Simulation summary

Calculations on the dissociation of adsorbed CH3CH(CH3)NH2 into adsorbed CH3CH(CH3)NH and H on Ni/Si-terminated NiSi(010) (b < a < c setting) with rev-vdW-DF2 (remark: not checked against measurements) yield a reaction energy with each species adsorbed separately of -0.31 eV. With optB88-vdW//rev-vdW-DF2, we obtain for the reaction Ti(N(CH3)2)2Cl2* → Ti(N(CH3)2)2Cl* + Cl* on Al-terminated Al3Ti(110) precovered with 8.6 C per nm² (surface cell area 1.4 nm²) (remark: this method puts whole depositions too far uphill; the surface itself rearranges; the layer rearranges into a lower form than its reference; it may split as it lands; the layer rearranges into a higher form than its reference, and a lower one may exist; an adsorbed state may be short-lived; the layer has a lower arrangement that the search missed; may include a further rebuilding of the surface) a reaction energy with each species adsorbed separately of -0.75 eV. Calculations on Ta(CH3O)(NH3)* → Ta(CH3O)(NH2)* + H* on the N-terminated ε-TaN(10-11) surface with RPBE//rev-vdW-DF2 (remark: this method puts whole depositions too far uphill) yield a reaction energy with each species adsorbed separately of -1.41 eV. With rev-vdW-DF2, we obtain for the reaction Hf(HN(CH3)2)(N(CH3)2)(NH2)* → Hf(N(CH3)2)(NH2)* + HN(CH3)2* on Hf/N-terminated HfN(100) (remark: this method puts whole depositions too far uphill) a reaction energy with each species adsorbed separately of -0.14 eV. With r2SCAN+rVV10, we obtain for the reaction C2H5* + H* → C2H6(g) (recombinative desorption) at two bonded surface atoms (Ga-C2H5 and As-H) on otherwise clean GaAs(110) (1.35 nm² cell) (remark: not checked against measurements) a reaction energy to the separated products of -0.13 eV, a surface reaction energy excluding product desorption of -0.39 eV and an energy cost of desorbing the gaseous product from the surface of 0.26 eV. With RPBE//rev-vdW-DF2, we obtain for AlH2Br* dissociation to AlH2* + Br* on the (110) face of Al-terminated D0₂₃ (ZrAl3-type) ZrAl3 (remark: this method puts whole depositions too far uphill) a reaction energy with each species adsorbed separately of 0.13 eV. With RPBE//rev-vdW-DF2, we obtain for the reaction cyclo[C(CH3)(SiI)CHCHCHCH]* → cyclo[C(CH3)(Si)CHCHCHCH]* + I* on Si-terminated HfSi(210) (axes b < c < a) (remark: not checked against measurements) a reaction energy with each species adsorbed separately of 0.09 eV. Calculations on the decomposition of surface-bound Ir(CH2CHCH2)2 to surface-bound Ir(CH2CHCH2)(CH2CHCH) and hydrogen adatom on Ir(100) with optB88-vdW//rev-vdW-DF2 (remark: this method puts whole depositions too far uphill) yield a reaction energy with each species adsorbed separately of -0.35 eV. With r2SCAN+rVV10, we obtain for the reaction F* + SiMe3* → SiMe3F (ligand's removal by a reducing agent's fragment; following SiMe3F → SiMe3* + F*; the grafted Si is bonded to three Ru of the surface) on Ru(0001) clean surface (1.01 nm² surface cell) (remark: not checked against measurements) a reaction energy to the separated products of 0.64 eV. With rev-vdW-DF2 on r2SCAN+rVV10 geometries, we obtain for the reaction Si-Si + HBr → Si-Br + H-Si of one molecule with one Si-Si bond in H12Si108 model of a-Si:H with 10% H (cleaving one typical 2.31 Å bond, attacked Si 4-fold and leaving Si 4-fold coordinated by Si, angles to the bond at the leaving atom 100°, 103° and 109°) (remark: the same calculation in r2SCAN+rVV10 missed its lab check on reaction energies; a learned potential made the glass; other bonds change too; some cells of the glass have a lower form; the molecule splits at another bond first; the attacked bond doesn't fully break) a ΔEr with respect to the isolated gas molecule and the empty glass host (exothermic if < 0) of 1.81 eV. Calculations on the elementary step CH3I* → CH3* + I* on the Si-terminated ZrSi2(021) surface, axes c < a < b with RPBE//rev-vdW-DF2 (remark: not checked against measurements) yield a reaction energy with each species adsorbed separately of -1.93 eV. Calculations on the reaction HCN* → CN* + H* on Pt(111) with rev-vdW-DF2 (remark: not checked against measurements) yield a reaction energy with each species adsorbed separately of 0.10 eV. Calculations on the reaction P(SiH3)3(g) → P(SiH3)2* + SiH3* (dissociative adsorption; P(SiH3)2 goes to the Si adatom and SiH3 to the Si rest atom) at an adatom and the nearest rest atom (bare Si and bare Si) on clean Si(111)-2×2 with adatoms (1.54 nm² cell) with RPBE//r2SCAN+rVV10 (remark: not checked against measurements) yield an E(product) − E(separated reactants) of -1.45 eV. Calculations on AlH2(N(CH3)2)* → AlH(N(CH3)2)* + H* on Al-terminated NiAl(100) with RPBE//rev-vdW-DF2 (remark: this method puts whole depositions too far uphill) yield a reaction energy with each species adsorbed separately of 0.03 eV. With rev-vdW-DF2 on r2SCAN+rVV10 geometries, we obtain for the reaction Si-H + HBr → Si-Br + H2 of one molecule with one Si-H bond in amorphous Si46N32C26H28 (SiCN:H, [H] = 21 at.%) (cleavage of one 1.49 Å bond chosen for a low-lying transition state, between an attacked Si bonded to 1 H and 3 C and a leaving H bonded to 1 Si) (remark: the same calculation in r2SCAN+rVV10 missed its lab check on reaction energies; the glass is a bond-switching model; this glass's gap and easiest reactions may be those of defects) a ΔEr (free gas + empty glass → reacted glass + free gaseous byproduct, < 0 if favorable) of -1.04 eV. With rev-vdW-DF2//r2SCAN+rVV10, we obtain for the reaction SiH4 → SiH3* + H* (dissociative adsorption) on Pd(111) clean surface (1.05 nm² surface cell) (remark: not checked against measurements; its electronic state is in doubt) an E(product) − E(separated reactants) of -2.26 eV and an energy change from the separated reactants to the product, at the best site located of -2.34 eV.